Sr2GaSbO6 (Fm-3m): theory against experiment

Lattice constant a
- calculated, DFT-PBEsol: 7.883 Å
- calculated, DFT (r2SCAN): 7.887 Å
- experiment: 7.892 Å (cubic)